r2SCAN+rVV10 run on (001)-oriented polar orthorhombic HfO2 (space group Pca2_1) between short-circuited (110)-oriented platinum electrodes, 8 cation planes thick, fcc Pt strained to fit the film, abrupt single-domain model, polarization counted from cubic fluorite, polarized from bottom to top, with one O moved from the film's outermost layer into the electrode at the bottom interface, one per 79 Å², neutral cell (remark: not checked against measurements; the electrode is strained by up to 6.2%; an electrode reconstructed; the defect may be spread over several sites) finished: Bader electron transfer from the defect to the bottom electrode atoms = 0.09, Bader electron transfer ΔN (defect → top-electrode atoms) = -0.08, QTAIM charge of the moved O = -0.80 e, distance of the displaced O past the first metallic plane of the electrode = 1.30 Å
r2SCAN+rVV10 run on a shorted capacitor of wurtzite Al0.67Sc0.33N (0001) between Mo(110) electrodes, 8 cation planes thick, ordered alloy with zigzag chains of the rarer cation, bcc Mo strained to fit the film, abrupt single-domain model, polarized from bottom to top, with one N moved from the film's outermost layer into the electrode at the bottom interface, one per 83 Å², neutral cell (remark: not checked against measurements) finished: Bader electron transfer from the defect to the bottom electrode atoms = -0.21, Bader electron transfer ΔN (defect → top-electrode atoms) = -0.02, QTAIM charge of the moved N = -1.34 e, distance of the displaced N past the first metallic plane of the electrode = 1.06 Å